r2SCAN predicts that hexagonal Y₂O₂S (#164) has a hydrostatic pressure coefficient of the energy gap of 19.7 meV/GPa, a calculated ∂E_g/∂(ln V) of -2.49 eV, a calculated derivative of the smallest direct gap with respect to ln V of -2.91 eV and a modulus of hydrostatic compression of 127 GPa. r²SCAN+U+rVV10 gives (VO)₂F₄·3H₂O (#15) a hydrostatic pressure coefficient of the energy gap of -9.5 meV/GPa, a calculated ∂E_g/∂(ln V) of 0.34 eV, a calculated derivative of the smallest direct gap with respect to ln V of 0.21 eV, a normalized volume derivative of the magnetic moment, (V/M)(dM/dV) of 0.12 and a modulus of hydrostatic compression of 36.0 GPa. r2SCAN predicts that BaGeB₂S₆ (#1) has a hydrostatic pressure coefficient of the energy gap of -9.2 meV/GPa, a calculated ∂E_g/∂(ln V) of 0.44 eV, a calculated derivative of the smallest direct gap with respect to ln V of 0.29 eV and a modulus of hydrostatic compression of 47.6 GPa. r²SCAN+U gives Li2NiMn3O8 (P4332) a hydrostatic pressure coefficient of the energy gap of 5.2 meV/GPa, a calculated ∂E_g/∂(ln V) of -0.72 eV, a calculated derivative of the smallest direct gap with respect to ln V of -0.89 eV, a normalized volume derivative of the magnetic moment, (V/M)(dM/dV) of 0.43 and a modulus of hydrostatic compression of 138 GPa.